## oxygen vacancy with incorporated sulfur near the interface of amorphous SiO2 on amorphous InGaZnO4, model 2, 0.5 Å into the amorphous InGaZnO4 from interface 2
HISS results
remark: one site in one model; not checked against measurements
S binding energy at fixed charge state q = +1 (free-atom reference, positive = bound): 3.17 eV
S binding energy at fixed charge state q = 0 (free-atom reference, positive = bound): 4.40 eV